[r2SCAN + T-matrix and Boltzmann transport] 3C-SiC (space group F-43m), Pt on C's site, charge +1, 1 unpaired electron, no free-carrier scattering, 1e20 defects/cm³ (remark: this method missed its lab check on dopants that give free carriers; the defect's scattering is probably a little low; leaves out scattering by the defect's spin or reorientation): LTC at 300 K with the defect modelled solely by changes in interatomic force constants = 275 W/m-K
[r2SCAN + T-matrix and Boltzmann transport] 2H-aluminium nitride, substitutional W on the Al site, net charge +3 per defect, number density 1 x 10^20/cm^3, scattering by free charge carriers excluded (remark: this method missed its lab check on dopants that give free carriers; the defect's scattering is probably a little low): in-plane (⊥ c) lattice thermal conductivity at 300 K = 87.6 W/m-K, lattice contribution to the thermal conductivity in the c direction at 300 K = 88.8 W/m-K
[HSE06 (partly with r2SCAN force constants) + T-matrix and Boltzmann transport] ZnInGaO4 (IGZO) (space group R3m), substitutional Au on the In site, ordered approximant, 1e20 defects/cc, each with charge +2, excl. free-carrier scattering, directional avg. (remark: the same calculation in r2SCAN missed its lab check on dopants that give free carriers; the defect's scattering is probably a little low; the change in the bonds probably reaches beyond the atoms calculated; the real, disordered material conducts heat much less well): LTC at 300 K with the defect modelled solely by changes in interatomic force constants = 21.5 W/m-K
[r2SCAN + T-matrix and Boltzmann transport] α-Al2O3 (space group R-3c), C on O's site, charge +4, C relaxed off the site, like an interstitial beside a vacancy, no free-carrier scattering, 1e20 defects/cm³, averaged over directions (remark: this method missed its lab check on dopants that give free carriers): lattice thermal conductivity at 300 K with defect scattering from the mass difference only = 39.4 W/m-K
[r2SCAN + T-matrix and Boltzmann transport] periclase (magnesium monoxide), substitutional C on the O site, charge state +4, C relaxed off-center, resembling an interstitial–vacancy pair, free-carrier scattering neglected (remark: this method missed its lab check on dopants that give free carriers; the defect's scattering is probably a little low): lattice thermal conductivity at 300 K for a defect concentration of 1 × 10¹⁷ cm⁻³ = 53.7 W/m-K, κL at 300 K with 1 × 10¹⁸ defects/cm³ = 53.3 W/m-K, κL at 300 K with 1 × 10¹⁹ defects/cm³ = 49.6 W/m-K, kph (300 K, defect conc. 1e20 cm⁻³) = 32.6 W/m-K, lattice thermal conductivity (LTC) with 1 × 10^21 defects/cm^3 at T = 300 K = 13.1 W/m-K
[HSE06 (partly with r2SCAN force constants) + T-matrix and Boltzmann transport] beta-trisilicon tetranitride (space group P63/m), substitutional P on the N site, neutral off-center P on the N 6h site, directionally averaged (remark: the same calculation in r2SCAN missed its lab check; may not be converged in the phonon mesh; this method makes the pure crystal's conductivity far too high): lattice thermal conductivity at 300 K for a defect concentration of 1 × 10¹⁷ cm⁻³ = 204 W/m-K, κL at 300 K with 1 × 10¹⁸ defects/cm³ = 201 W/m-K, κL at 300 K with 1 × 10¹⁹ defects/cm³ = 177 W/m-K, kph (300 K, defect conc. 1e20 cm⁻³) = 104 W/m-K, lattice thermal conductivity (LTC) with 1 × 10^21 defects/cm^3 at T = 300 K = 43.5 W/m-K
[PBEsol (partly with r2SCAN force constants) + T-matrix and Boltzmann transport] diamond cubic elemental silicon, substitutional Te, net charge +2 per defect, number density 1 x 10^20/cm^3, scattering by free charge carriers excluded (remark: the same calculation in r2SCAN missed its lab check on dopants that give free carriers): lattice thermal conductivity at 300 K with defect scattering from the mass difference only = 62.5 W/m-K, LTC at 300 K with the defect modelled solely by changes in interatomic force constants = 109 W/m-K
[PBEsol (partly with r2SCAN force constants) + T-matrix and Boltzmann transport] zinc-blende gallium monophosphide, substitutional O on the P site, net charge -1 per defect, number density 1 x 10^20/cm^3, scattering by free charge carriers excluded (remark: the same calculation in r2SCAN missed its lab check on dopants that give free carriers; from a small supercell, whose images affect the defect strongly): lattice thermal conductivity at 300 K with defect scattering from the mass difference only = 92.4 W/m-K
[r2SCAN + T-matrix and Boltzmann transport] wurtzite gallium mononitride (space group P63mc), substitutional Mn on the Ga site, defect conc. 1E20/cm³, zero charge, 4 unpaired e⁻, directional avg. (remark: this method missed its lab check; leaves out scattering by the defect's spin or reorientation): κL (300 K, boundary MFP 20 nm) = 18.2 W/m-K, κL (300 K, boundary MFP 100 nm) = 42.3 W/m-K, κL (300 K, boundary MFP 1000 nm) = 78.3 W/m-K
[HSE06 (partly with r2SCAN force constants) + T-matrix and Boltzmann transport] cubic indium sesquioxide, substitutional F on the O site, net charge +1 per defect, number density 1 x 10^20/cm^3, scattering by free charge carriers excluded (remark: the same calculation in r2SCAN missed its lab check on dopants that give free carriers; the defect's scattering is probably a little low; the change in the bonds probably reaches beyond the atoms calculated): LTC at 300 K with the defect modelled solely by changes in interatomic force constants = 12.4 W/m-K
[r2SCAN + T-matrix and Boltzmann transport] cubic boron nitride, Li interstitial, net charge +1 per defect, number density 1 x 10^20/cm^3, scattering by free charge carriers excluded (remark: this method missed its lab check on dopants that give free carriers; the defect's scattering is probably a little low): κL (300 K, boundary MFP 20 nm) = 59.2 W/m-K, κL (300 K, boundary MFP 100 nm) = 165 W/m-K, κL (300 K, boundary MFP 1000 nm) = 377 W/m-K
[r2SCAN + T-matrix and Boltzmann transport] wurtzite beryllium monoxide, H interstitial, defect charge -1, conc. 1E20 cm-3, w/o free-carrier scattering, directional avg. (remark: this method missed its lab check on dopants that give free carriers; the defect's scattering is probably a little low): κL (300 K, massless defect, IFC perturbation only) = 192 W/m-K